Calculated properties

CrV2CN2 (space group Fmmm), +1% biaxial strain in the (001) plane, other dimensions held | DFT (PBEsol) | magnetic moment per atom 0.00 μB/atom
V4Nb2MoWTe16 (space group Amm2) | r2SCAN+rVV10 | magnetic moment per atom 0.16 μB/atom